{"formula": "LaSeS", "sg": "P4/nmm", "xc": "DFT (r2SCAN)", "calculated VBM–CBM gap [eV]": 0.00}
{"formula": "OsMnPbO₆", "sg": "P3̄1c", "xc": "hybrid DFT (HSE06)", "calculated VBM–CBM gap [eV]": 0.42}
{"formula": "PmOI", "sg": "P4/nmm", "xc": "r2SCAN+rVV10", "remark": "4f levels left out", "calculated VBM–CBM gap [eV]": 4.00}
{"formula": "C12H8CdN10S2", "sg": "Aea2", "xc": "hybrid DFT (HSE06)", "calculated VBM–CBM gap [eV]": 3.25}
{"formula": "KNpVO6", "sg": "C2", "xc": "hybrid DFT (HSE06)", "calculated VBM–CBM gap [eV]": 3.64}
{"formula": "SrAg2Te2", "sg": "P-3m1", "xc": "hybrid DFT (HSE06)", "calculated VBM–CBM gap [eV]": 1.77}
{"formula": "BaPtN", "sg": "P42/mmc", "xc": "hybrid DFT (HSE06)", "calculated VBM–CBM gap [eV]": 0.00}
{"formula": "CeCaNaF₆", "sg": "P3", "xc": "hybrid DFT (HSE06)", "calculated VBM–CBM gap [eV]": 4.83}